{"compound": "TbCuZn2", "space_group": "#63", "method": "r²SCAN", "crystal density [g cm⁻³]": 8.50}
{"compound": "Sc2WC2", "space_group": "#15", "method": "PBEsol", "crystal density [g cm⁻³]": 7.24, "decomposition energy (negative if stable) [meV/atom]": -47, "DOS at EF [per eV per atom]": 0.44}
{"compound": "Mg4CdSe5", "space_group": "P3m1", "method": "r2SCAN+rVV10", "crystal density [g cm⁻³]": 3.79, "decomposition energy (negative if stable) [meV/atom]": 14, "cohesive energy [eV atom⁻¹]": 3.51}
{"compound": "Lu2GeTe(10-14) surface", "space_group": "#166", "method": "r2SCAN+rVV10", "surface energy [J/m²]": 0.88}